First-principles data

| Compound | Symmetry | Functional | Remark | Result |
|---|---|---|---|---|
| YZr2Rh2Pt | I4/mmm | r2SCAN meta-GGA | - | enthalpy of formation -0.95 eV/atom |
| Hf3Se5Te | P3m1 | rVV10 | without LO-TO splitting | highest optical phonon frequency at Γ 213 1/cm |
| α-LaS2 | P2_1/c | r2SCAN meta-GGA | without LO-TO splitting | highest optical phonon frequency at Γ 423 1/cm |
| ordered VSi0.75Ge0.25 | R3 | PET-OMAD-S (machine-learned potential) | - | enthalpy of formation -0.47 eV/atom |